Calculated properties

We ran r2SCAN+rVV10 on an α-In2Se3-type monolayer of Ga2S3 (lowest form kept from a search in a 2×1 cell, on the polar form's lattice, space group C2) (remark: not checked against measurements; only roughly relaxed, and may have returned to the polar or another known form) and found that its E − E$_{polar}$ is 94.00 meV per 5-atom cell, its magnitude of the electrostatic potential step across it is 0.000 V and its thickness between the outermost atomic planes is 6.11 Å.

When monolayer α-In$_2$Se$_3$ (at +1% biaxial strain, in a form with sixfold metals and the middle anion moved towards a lower metal, on the polar form's lattice) is calculated with r2SCAN+rVV10 (remark: not checked against measurements), the E − E$_{polar}$ is 35.25 meV per 5-atom cell.

We ran r2SCAN+rVV10 on a 2D In$_2$S$_3$ monolayer of the α-In$_2$Se$_3$ structure type (at -2% biaxial strain, in a form with sixfold metals and the middle anion moved towards a lower metal, on the polar form's lattice) (remark: not checked against measurements) and found that its E − E$_{polar}$ is -84.55 meV per 5-atom cell.

When an α-In2Se3-type monolayer of Ga2Se3 (at -4% biaxial strain, in a form with sixfold metals and the middle anion centred (AbCaB), on the polar form's lattice) is calculated with DFT-r2SCAN (remark: not checked against measurements), the E − E$_{polar}$ is 337.04 meV per 5-atom cell.